compound; symmetry; system; method; remark; result
Sn₂TaSe₃Te₃; P3m1, No. 156; -; LDA; -; DOS near E_F (about ±0.2 eV) 0.574 states/eV per atom
NbWS2Se2; P3m1; -; rev-vdW-DF2; -; DOS near E_F (about ±0.2 eV) 0.475 states/eV per atom
VPtTe₄; P2/m, No. 10; -; LAK; -; "DOS near E_F (about ±0.2 eV) 0.398 states/eV per atom; spin polarisation in the vicinity of the Fermi level 18.20 %; largest local spin magnetic moment μ_spin 1.861 μ_B"
CsCl-type ruthenium monoaluminide; -; +1.2% [110] uniaxial strain; WC+SOC; -; "DOS near E_F (about ±0.2 eV) 0.801 states/eV per atom; ⟨v_F⟩ 5.402 10⁵ m/s"
Hf₂CN; P4/mmm, No. 123; -; AM05; -; "DOS near E_F (about ±0.2 eV) 0.214 states/eV per atom; ⟨v_F⟩ 9.219 10⁵ m/s"
MgCu2-type ScAl₂; -; at 3 GPa; PBE; -; DOS near E_F (about ±0.2 eV) 0.598 states/eV per atom
Pt3Al; Pm-3m; +3% uniaxial strain along [110]; PBEsol; -; "DOS near E_F (about ±0.2 eV) 0.662 states/eV per atom; ⟨v_F⟩ 3.829 10⁵ m/s; strain energy 10.04 meV atom⁻¹; stress along the uniaxial loading direction (positive for tension) 7.064 GPa"
KSrNbBiO₆; F4̄3m, No. 216; -; PBEsol; -; DOS near E_F (about ±0.2 eV) 0.178 states/eV per atom
HfZrN₂; P4/mmm, No. 123; (001) biaxial strain, ε = +1.6%; WC; -; "DOS near E_F (about ±0.2 eV) 0.316 states/eV per atom; ⟨v_F⟩ 9.946 10⁵ m/s"
HfSc₃N₄; Pm3̄m, No. 221; +3% [001] uniaxial strain; WC; -; DOS near E_F (about ±0.2 eV) 0.150 states/eV per atom
BaLaSi₄; P2/m, No. 10; -; PBEsol; -; DOS near E_F (about ±0.2 eV) 0.494 states/eV per atom
Sn2SSe3; P3m1; -; PBE+D3(BJ); -; DOS near E_F (about ±0.2 eV) 0.413 states/eV per atom
K₂Br₃; R3̄c, No. 167; -; PBE+D4; -; DOS near E_F (about ±0.2 eV) 1.006 states/eV per atom
CoCu₂Al; P2/m, No. 10; -; PBE; -; "DOS near E_F (about ±0.2 eV) 0.567 states/eV per atom; ⟨v_F⟩ 3.791 10⁵ m/s"
ZrNbCN; P4/mmm, No. 123; (001) biaxial strain, ε = +1.2%; LDA; -; "DOS near E_F (about ±0.2 eV) 0.364 states/eV per atom; ⟨v_F⟩ 7.823 10⁵ m/s"
TiMoB3; Cmcm; -; PBE; -; DOS near E_F (about ±0.2 eV) 0.401 states/eV per atom
cadmium germanium diphosphide; R3m, No. 160; (0001) biaxial strain, ε = +3%; LDA; -; "DOS near E_F (about ±0.2 eV) 0.249 states/eV per atom; ⟨v_F⟩ 3.541 10⁵ m/s; strain energy 15.59 meV atom⁻¹; half-trace of the in-plane stress tensor (compression negative) 3.654 GPa"
Co₂Cu₂Al; I4/mmm, No. 139; -; PBEsol; -; "DOS near E_F (about ±0.2 eV) 1.082 states/eV per atom; spin polarisation in the vicinity of the Fermi level -66.88 %; largest local spin magnetic moment μ_spin 0.755 μ_B"
SnC; Imm2; -; rev-vdW-DF2; -; DOS near E_F (about ±0.2 eV) 0.281 states/eV per atom
Ag3In3Bi2; Pm; -; LDA; -; DOS near E_F (about ±0.2 eV) 0.389 states/eV per atom
SmTe; P63/mmc; started as NiAs type; r2SCAN; -; "DOS near E_F (about ±0.2 eV) 2.348 states/eV per atom; ⟨v_F⟩ 0.507 10⁵ m/s; spin polarisation in the vicinity of the Fermi level 98.46 %; largest local spin magnetic moment μ_spin 5.476 μ_B"
TaReTe₄; P6̄m2, No. 187; at 4 GPa; rev-vdW-DF2; -; DOS near E_F (about ±0.2 eV) 0.821 states/eV per atom
GaSiN₂; P6₃/mmc, No. 194; -; PBEsol; -; DOS near E_F (about ±0.2 eV) 0.414 states/eV per atom
GaAlNAs; Pmm2, No. 25; -3% [001] uniaxial strain; SCAN; -; DOS near E_F (about ±0.2 eV) 0.087 states/eV per atom
NbPtS2Se2; C2/m; -; LDA; -; DOS near E_F (about ±0.2 eV) 0.593 states/eV per atom
CoNiGeSi; Pmc2₁, No. 26; -; PBE; -; DOS near E_F (about ±0.2 eV) 0.349 states/eV per atom
GeGa2Te4; R-3m; +1.5% uniaxial strain along [0001]; PBE; -; DOS near E_F (about ±0.2 eV) 0.372 states/eV per atom
LaHg2; P6/mmm; -; PBE; -; "DOS near E_F (about ±0.2 eV) 0.763 states/eV per atom; ⟨v_F⟩ 5.201 10⁵ m/s"
Hf₃ZrN₂; Amm2, No. 38; at 15 GPa; AM05; -; DOS near E_F (about ±0.2 eV) 0.426 states/eV per atom
PtCu; P4/mmm, No. 123; at 6 GPa; PBE; -; "DOS near E_F (about ±0.2 eV) 0.870 states/eV per atom; ⟨v_F⟩ 4.080 10⁵ m/s"
InGaSe2Te; R3m; at 3 GPa; PBE+rVV10L; -; DOS near E_F (about ±0.2 eV) 0.260 states/eV per atom
In₂PSb; R3m, No. 160; at 8 GPa; optB88-vdW; doubtful; DOS near E_F (about ±0.2 eV) 0.045 states/eV per atom